tetragonal CaIrGa₆ (P4/mmm) by r²SCAN -> electronic density of states at the Fermi level N(E_F) 0.30 per eV per atom
tetragonal PtAsBr (P4₂/mmc) by r²SCAN+rVV10 -> average volume per atom 24.4 A^3/atom